formula & space group & case & functional & remark & result \\
\hline
Mg4Co & C2/c & (001) surface, 3.9 Å film & HSE06 & doubtful: it includes the strain energy of another functional's geometry & surface formation energy 0.83 J m-2 \\
rhombohedral Ag6BiAsO8 & R3 & - & r²SCAN & - & calculated E_g 0.00 eV \\
Zr2Pt3Se10 & P-3m1 & Sb substituting for Se (site 4 of 5), 1 in 30 & r2SCAN+D3(BJ) & - & DOS within ~0.4 eV of E_F 0.175 states/eV per atom \\
1T-PdSe2 & P-3m1 & sheet, 1 layer & r2SCAN+rVV10 & doubtful: it includes the strain energy of another functional's geometry & ΔE_f -0.21 eV per atom \\
monoclinic Ga2AlP3 & Cm & V_P^{0} defect (site 3 of 6), 36 atoms/cell & AM05 & - & calculated largest energy gap near the Fermi level 0.992 eV; calculated HOMO-LUMO gap 0.000 eV \\
Bi2Si3O9 & P63/m & W substituting for Si, 1 in 6 & r2SCAN+rVV10 & - & net spin magnetization integrated over the cell 2 Bohr magnetons; maximum local spin moment 0.917 Bohr magnetons \\
monoclinic YGaAl2N4 & Pm & V_N^{0} defect (next to 3 Al), 32 atoms/cell & LDA & - & net spin magnetization integrated over the cell 1 Bohr magnetons; maximum local spin moment 0.320 Bohr magnetons \\
orthorhombic AgCuIn4 & Fmmm & V_Cu^{0} defect, 24-atom supercell, referenced to the pure elements & r²SCAN & - & defect formation enthalpy ΔH_f 0.36 eV \\
tetragonal Y3CuZn2 & P4/mmm & - & r²SCAN & - & bulk elastic modulus 68 GPa \\
rhombohedral ZrCu9In2 & R-3m & V_Cu^{0} defect (site 2 of 3), 36 atoms/cell & r²SCAN & - & DOS within ~0.4 eV of E_F 0.456 states/eV per atom \\
monoclinic V8AlGe2 & C2/m & - & HSE06 & - & DOS within ~0.4 eV of E_F 0.466 states/eV per atom \\
purple plague (AuAl2) & Fm-3m & Zr substituting for Al, 1 in 32 & r2SCAN+SOC & doubtful & DOS within ~0.4 eV of E_F 0.299 states/eV per atom \\
hexagonal MnAuCu6 & P-6m2 & Mn_Cu^{0} defect (site 1 of 2), 24-atom supercell, referenced to the pure elements & r²SCAN & not the ground state & defect formation enthalpy ΔH_f 0.06 eV \\
arsenopyrite-type RhP2 & P21/c & - & LC-ωPBE & - & median optical transition energy 8.681 eV \\
ScZr3Cu4 & P4/mmm & (110) surface, 11.3 Å film & optB88-vdW & doubtful: it includes the strain energy of another functional's geometry & surface formation energy 1.67 J m-2 \\
tetragonal Pd5SnSi & P4/mmm & V_Si^{0} defect, 28-atom supercell, referenced to the pure elements & PET-OMat-S (machine-learned potential) & - & defect formation enthalpy ΔH_f 3.46 eV \\
SnGe2As4 & P-42m & In substituting for Ge, 1 in 8 & HSE06 & - & calculated largest energy gap near the Fermi level 0.549 eV; calculated HOMO-LUMO gap 0.000 eV \\
HfMn6Sn6 & P6/mmm & (10-11) surface, 12.2 Å film & AM05 & - & vacuum work function 4.15 eV \\
VFeGa & I4mm & (110) surface, 6.0 Å film & r2SCAN+rVV10 & - & surface formation energy 2.21 J m-2 \\
InTaO4 & Pnc2 & neutral O interstitial, 24-atom cell & LAK & - & calculated largest energy gap near the Fermi level 3.951 eV; calculated HOMO-LUMO gap 3.951 eV \\
tetragonal La2Rh3AlSi4 & P-4m2 & V_Si^{0} defect (site 2 of 3), 30 atoms/cell & rev-vdW-DF2 & doubtful: the average over energy may be far from the value at the Fermi level itself, and can even change the other way & DOS within ~0.4 eV of E_F 0.577 states/eV per atom \\
Co2ZrGe2 & Fmmm & - & HSE06 & - & bulk elastic modulus 183 GPa \\
orthorhombic ordered AgGe0.5Si0.5S2 & Pmn21 & - & LAK & - & calculated E_g 2.24 eV \\
tetragonal Y2HfN3 & I4/mmm & V_Hf^{0} defect, 30-atom supercell, referenced to the pure elements & PET-OMAD-S (machine-learned potential) & - & defect formation enthalpy ΔH_f 3.53 eV \\
trigonal YSc4AlN6 & P3m1 & V_Y^{0} defect, 48 atoms/cell & r²SCAN & - & average outward breathing displacement of the defect's nearest neighbours 0.119 angstrom; maximum displacement of a host atom from its unrelaxed position 0.126 angstrom \\
orthorhombic ordered AlP0.2As0.2Sb0.6 & Imm2 & - & r²SCAN & - & calculated E_g 1.28 eV \\
hexagonal ScInAl & P-6m2 & (11-20) face, 11.6 Å thick & HSE06 & - & calculated E_g 0.00 eV \\
trigonal SrCa2Te3 & P-3m1 & (11-20) face, 13.6 Å thick & GAM & - & ionization potential (IP) 4.20 eV \\
tetragonal HfZr2Ga2 & P4/mbm & (1 0 0) face, 3.6 Å thick & r2SCAN+SOC & - & calculated E_g 0.00 eV \\
ferroelectric LiNbO3 & - & K_Nb defect, dopant: K, 12.5% & MS0 & - & net spin magnetization integrated over the cell 4 Bohr magnetons; maximum local spin moment 0.728 Bohr magnetons \\
Ba3Pt7Sn2 & C2/m & neutral C interstitial, 36-atom cell, from the pure elements & MACE-MPA-0 (machine-learned potential) & - & defect formation enthalpy ΔH_f 1.50 eV \\
monoclinic KSmPdO3 & C2/m & (1 0 0) face, 6.3 Å thick & PBEsol+U+D3(BJ)-ATM & - & maximum local spin moment 4.925 Bohr magnetons \\